Calculated properties

* Fe2BaKO6 (R-3m): r²SCAN+U energy of the lowest non-ferromagnetic order relative to the ferromagnetic state -28 meV per magnetic atom
* Ca2BeF6 (C2/c): r²SCAN+rVV10 calculated density 3.28 g cm⁻³, decomposition energy (negative if stable) 18 meV/atom, E_coh per atom 5.55 eV per atom
* GdIBr2 (C2/m): r²SCAN+rVV10 E_exf 10.1 meV/Å²
* SrLa3Ga4Al2 (Pmmn): r2SCAN magnetic moment per atom 0.00 Bohr magnetons per atom